Simulation summary

We ran DFT-r2SCAN on a Cu substitutional on Pt in orthorhombic La2PtAuZn4 (Amm2) (1 out of 4) and found that its N(E) within ~0.4 eV of EF is 0.533 states/eV per atom.
We ran DFT-r2SCAN on Hf substituting for Nb (site 1 of 2) in TaNb2WCo12 (P3m1) (1 in 6) and found that its N(E) within ~0.4 eV of EF is 0.854 states/eV per atom.
When a neutral Pu vacancy in PuIn3 (Pm-3m) (32-atom cell) is calculated with DFT-r2SCAN, the N(E) within ~0.4 eV of EF is 1.092 states/eV per atom, the spin polarization near the Fermi level is -5.92 %, the net spin magnetisation per cell is 3.315 μ_B and the maximum local spin moment is 5.538 μ_B.
We ran DFT-PBEsol on monoclinic Ca2IrRhO6 (C2/m) and found that its N(E) within ~0.4 eV of EF is 0.559 states/eV per atom, its spin polarization near the Fermi level is -2.00 %, its maximum local spin moment is 0.088 μ_B and its mixing enthalpy with respect to Cmcm CaIrO3 and Cmcm CaRhO3 is -7.081 meV atom⁻¹.
We ran DFT-HSE06 on a neutral Pb antisite on the Li site in beta-LiPb (calculated in a cell of 32 atoms) and found that its N(E) within ~0.4 eV of EF is 0.302 states/eV per atom.
We ran DFT-PBEsol on Ni substituting for Zn (14-fold site) in Pd4Zn2GaSn (P4/mmm) (1 in 8) and found that its N(E) within ~0.4 eV of EF is 0.423 states/eV per atom.
We ran DFT-PBEsol on tetragonal NbRh5Si (P4/mmm) and found that its N(E) within ~0.4 eV of EF is 0.726 states/eV per atom.
When a neutral In vacancy defect (11-fold site) in tetragonal LaMnIn5 (P4/mmm) (calculated in a cell of 28 atoms) is calculated with DFT-HSE06, the N(E) within ~0.4 eV of EF is 0.405 states/eV per atom, the spin polarization near the Fermi level is -4.87 %, the net spin magnetisation per cell is 15.53 μ_B and the maximum local spin moment is 4.331 μ_B.
When an Ag substitutional on Mg in trigonal MgScPt (P31m) (1 out of 9) is calculated with r2SCAN+SOC, the N(E) within ~0.4 eV of EF is 0.671 states/eV per atom.
When a Bi substitutional on vanadium in trigonal CV2 (P-3m1) (with 16.7% bismuth) is calculated with WC, the N(E) within ~0.4 eV of EF is 0.605 states/eV per atom.
We ran r2SCAN+D3(BJ) on triclinic PtTa2Te6 (P-1) and found that its N(E) within ~0.4 eV of EF is 0.484 states/eV per atom.
We ran HSE12s on Sn substituting for Si (site 2 of 3) in Y2RuIr3Si4 (P-4m2) (1 in 16) and found that its N(E) within ~0.4 eV of EF is 0.386 states/eV per atom.
When a neutral Sc-on-La antisite in LaScAl2 (Fm-3m) (64-atom cell) is calculated with DFT-r2SCAN, the N(E) within ~0.4 eV of EF is 0.470 states/eV per atom.
When tetragonal Sr3CaZn4 (P4/mmm) is calculated with AM05, the N(E) within ~0.4 eV of EF is 0.625 states/eV per atom.
We ran rMS-RPBEl on a neutral Al-on-Nb antisite (next to 1 C and 3 N) in Nb3AlC2N2 (P3m1) (32-atom cell) and found that its N(E) within ~0.4 eV of EF is 0.321 states/eV per atom.
When a Ru substitutional on Fe in monoclinic FeCo2NiB4 (Pm) (1 out of 4) is calculated with DFT-r2SCAN, the N(E) within ~0.4 eV of EF is 0.353 states/eV per atom.
We ran DFT-HSE06 on a P substitutional on C (site 2 of 3) in rhombohedral Ti4W4C5 (R3m) (1 out of 10) and found that its N(E) within ~0.4 eV of EF is 0.336 states/eV per atom.
When a neutral Mg vacancy defect (next to 6 Mg, 4 Sc and 2 Zr) in monoclinic Mg3ScZr2 (C2/m) (calculated in a cell of 36 atoms) is calculated with DFT-PBEsol, the N(E) within ~0.4 eV of EF is 0.953 states/eV per atom.
When AlB2-type YB2 is calculated with SCAN, the N(E) within ~0.4 eV of EF is 0.285 states/eV per atom.
When monoclinic TaSnS4 (P2_1/m) is calculated with rVV10, the N(E) within ~0.4 eV of EF is 0.276 states/eV per atom.
When Au2Zn3Sn2 (P63/mmc) is calculated with r2SCAN+SOC, the N(E) within ~0.4 eV of EF is 0.306 states/eV per atom.
We ran HISS on an Au substitutional on Cu in cubic ZrNiCuAl (F-43m) (1 out of 8) and found that its N(E) within ~0.4 eV of EF is 0.304 states/eV per atom.
We ran r2SCAN-L on trigonal Si3C (P-3m1) and found that its N(E) within ~0.4 eV of EF is 0.151 states/eV per atom.
When the neutral Zr self-interstitial in rhombohedral Zr2Mo2C3 (R3m) (calculated in a cell of 28 atoms) is calculated with OFR2, the N(E) within ~0.4 eV of EF is 0.415 states/eV per atom.
We ran DFT-HSE06 on hexagonal CaPt3Al2 (P6/mmm) and found that its N(E) within ~0.4 eV of EF is 0.226 states/eV per atom.
We ran r2SCAN+SOC on trigonal YbAl2Ge2 (P-3m1) and found that its N(E) within ~0.4 eV of EF is 2.076 states/eV per atom.
We ran vdW-DF-C09 on tetragonal IrNi2Zn4 (I4/mmm) and found that its N(E) within ~0.4 eV of EF is 0.361 states/eV per atom.
When Zn substituting for Co in Co4PdSe8 (I-4m2) (1 in 8) is calculated with optB86b-vdW, the N(E) within ~0.4 eV of EF is 0.631 states/eV per atom.
We ran rMS-RPBEl on Pt4Pd3Al (C2/m) and found that its N(E) within ~0.4 eV of EF is 0.917 states/eV per atom.
When a Ru substitutional on Hf (6-fold site) in tetragonal Hf3Ge2 (P4/mbm) (1 out of 18) is calculated with DFT-HSE06, the N(E) within ~0.4 eV of EF is 0.459 states/eV per atom.
We ran DFT-PBEsol on a neutral interstitial H atom in tetragonal Fe3Pt2Ni3 (P4mm) (calculated in a cell of 32 atoms) and found that its N(E) within ~0.4 eV of EF is 0.979 states/eV per atom, its spin polarization near the Fermi level is -37.98 %, its net spin magnetisation per cell is 43.43 μ_B and its maximum local spin moment is 2.887 μ_B.
When orthorhombic HfZr3N2 (Cmmm) is calculated with DFT-HSE06, the N(E) within ~0.4 eV of EF is 0.346 states/eV per atom.